DFT results

At the HSE06 level, substitutional Cl on the C site complexed with H at an interstitial site in 4H-SiC (4H polytype, charge -1, spin 1/2, on the hexagonal site of C, about C1 symmetry, nucleus: C with 4 Si at 1.87 to 1.89 Å, 4.39 Å from the atom with the most spin) shows a principal ¹³C hyperfine value (smallest in size) of 22.1 MHz, a principal ¹³C hyperfine value (middle in size) of 22.1 MHz, a principal ¹³C hyperfine value (largest in size) of 26.2 MHz and a core-polarization part of the isotropic ¹³C hyperfine coupling of -0.89 MHz.
According to HSE06, Mg on C's site in C (Fd-3m) (charge -1, spin 1/2, about C3v symmetry, nucleus: C with 4 C at 1.52 to 1.54 Å, 3.68 Å from the atom with the most spin, mean of 3 alike) has a principal ¹³C hyperfine value (smallest in size) of 5.72 MHz, a principal ¹³C hyperfine value (middle in size) of 5.90 MHz, a principal ¹³C hyperfine value (largest in size) of 10.5 MHz and a core-polarization part of the isotropic ¹³C hyperfine coupling of -1.17 MHz.